DFT results

MgCr5S8 (space group F-43m); DFT-PBEsol; computed band gap: 0.00 eV
triclinic C<sub>9</sub>H<sub>5</sub>N (space group P-1, no. 2); r2SCAN+D3(BJ); computed band gap: 3.08 eV
orthorhombic cadmium diarsenide (space group Pna2<sub>1</sub>, no. 33); DFT-HSE06; computed band gap: 1.60 eV [experimental value: CdAs2 (I4122): band gap = 1.0 eV (298 K)]
AgInSn (space group C2/m), +2% uniaxial strain along [001], other dimensions held; r2SCAN+SOC; computed band gap: 0.00 eV